Calculated properties

| Compound | Symmetry | Method | Remark | Mixing energy relative to Rb4SiO4 and Rb4GeO4 in the P-1 structure [meV per atom] |
|---|---|---|---|---|
| Rb8SiGeO8 | P1, #1 | MS2 | doubtful: it includes the strain energy of another functional's geometry | 1.043 |